## NiCu2Zn(111) surface in P4/mmm, NiCu2Zn termination above NiCu2Zn
DFT (r2SCAN) results
work function: 4.84 eV

## Ba3N(21-30) surface in P63/mcm, Ba termination above Ba, Ba and 2 N
r2SCAN+rVV10 results
work function: 2.56 eV

## NdRh3Si2(101) surface in Imma, 2 Si termination above NdRh2
DFT (r2SCAN) results
work function: 4.31 eV

## Ba2MgGa3Al4(100) surface in P-4m2, BaGa2Al2 termination above BaMgGaAl2
DFT (r2SCAN) results
work function: 3.45 eV

## beta-Nb2C(0001) surface in P-31m, 3 Nb termination above 2 C
DFT (r2SCAN) results
work function: 4.49 eV

## Y3Mg3IrPdCu(11-20) surface in P-6, 2 Mg termination above IrPdCu
DFT (r2SCAN) results
work function: 3.42 eV

## U2Co2Al(110) surface in P4/mbm, half a plane of Co termination above U
DFT (r2SCAN) results
work function: 3.24 eV

## PrRh2Ge2(103) surface in I4/mmm, Rh termination above Ge
DFT (r2SCAN) results
work function: 4.09 eV